Calculated properties

| Crystal | Space group | System | Theory | Remark | Result |
|---|---|---|---|---|---|
| K3LaF6 | C2/m | (010) surface, 10.0 Å film | PBEsol | - | surface formation energy 0.26 J m⁻² |
| Ba3CaZn4Sn4 | C2/m, #12 | - | SevenNet-l3i5 (machine-learned potential) | - | Voigt–Reuss–Hill shear modulus 13.65 GPa; modulus of elasticity (Hill average) 36.10 GPa; highest Gamma-point phonon wavenumber of the calculated cell 162.8 cm-1; Hill-averaged Poisson ratio 0.322; polycrystalline longitudinal sound velocity 3.112 km s⁻¹; isotropic aggregate VS 1.595 km s⁻¹ |
| Zr6FeAs2 | P-62m, #189 | - | HSE06 | - | calculated Eg 0.00 eV |
| Fe2PtNi2 | P4mm | Al substituting for Ni (site 1 of 4), 12.5% Al | r2SCAN | - | DOS near EF (about ±0.4 eV) 0.764 states/eV per atom; spin polarisation of the electronic states near the Fermi level -52.06 %; net magnetic moment of the simulation cell (spin only) 29.07 Bohr magnetons; largest on-site spin moment 3.172 Bohr magnetons |
| ordered GaSe0.75S0.25 | Cm, #8 | two-dimensional structure, 1-layer | rev-vdW-DF2 | doubtful | CBM depth below vacuum 4.17 eV |
| KCu2BiCl6 | P-1, #2 | - | DSH | - | calculated largest Eg near the Fermi energy 5.316 eV; calculated gap between the highest occupied and lowest unoccupied levels 5.316 eV |
| AgAu7Sn8Sb8 | P1, #1 | - | PET-MAD-S 1.6 (machine-learned potential) | - | enthalpy of formation -0.07 eV atom⁻¹ |
| MnZnTi2O6 | R3, #146 | substitutional Al impurity at the Zn site, 1/4 substitution | PBEsol | - | net magnetic moment of the simulation cell (spin only) 19 Bohr magnetons; largest on-site spin moment 3.978 Bohr magnetons |